Calculated properties

Q: What does HSE06 hybrid DFT give for a complex of a fluorine interstitial and vanadium incorporated on the silicon sublattice in 4H-carborundum (space group P63mc) (4H polytype, charge +1, spin 1/2, on the quasi-cubic site of Si, about C1 symmetry, nucleus: F with 1 C at 1.44 Å and 1 V at 1.85 Å, part of the defect, 1.85 Å from the atom with the most spin) (remark: in a test radical the isotropic part was over 25% off the all-electron value)?
A: The principal fluorine-19 hyperfine coupling closest to zero is 0.85 MHz, the intermediate-magnitude principal value of the ¹⁹F hyperfine tensor is -20.5 MHz, the ¹⁹F principal hyperfine coupling constant (largest in magnitude) is 28.7 MHz and the core-electron contribution A1c to the ¹⁹F Fermi contact term is -3.25 MHz.